{"compound": "layered hexagonal AlN (layers constrained to be planar) doped with 12.5% Zn on the cation sublattice and charge-compensated by 4.17% vacancies on the N sublattice", "system": "cell and ions relaxed to zero stress, single Al42Zn6N46 SQS cell", "method": "PBEsol", "remark": "not checked against measurements", "relative energy (wurtzite phase = 0) [meV per formula unit]": 170.2}
{"compound": "rock salt Al0.67Sc0.33N with Mg on 8.33% of the cation sites and O on 8.33% of the anion sites", "system": "stress-free, one quasi-random Al28Sc16Mg4N44O4 cell", "method": "r2SCAN", "remark": "the same calculation in r2SCAN+rVV10 missed its lab check", "relative energy (wurtzite phase = 0) [meV per formula unit]": 117.2}
{"compound": "rock salt ZnO with uncompensated vacancies on 6.25% of the O sites", "system": "stress-free, Zn48O45 cell", "method": "LDA", "remark": "the same calculation in r2SCAN+rVV10 missed its lab check; an electronic state is unsure", "relative energy (wurtzite phase = 0) [meV per formula unit]": 246.2}
{"compound": "scandium-doped zinc blende GaN, 33.3 at.% on the cation sublattice", "system": "cell and ions relaxed to zero stress, single Ga32Sc16N48 SQS cell", "method": "r2SCAN", "remark": "not checked against measurements", "relative energy (wurtzite phase = 0) [meV per formula unit]": 30.2}